Calculated properties

Ge_Rh at the Σ5 (310)[001] STGB of CsCl-type RhAl, most favorable segregation site, 1 solute per 0.84 nm² | r2SCAN | r_min(Ge–Rh) measured from the solute 2.39 Å | r_min(Ge–Al) measured from the solute 2.64 Å | Bader charge on the Ge solute atom -0.59 e | V_Vor(Ge solute) 15.2 Å^3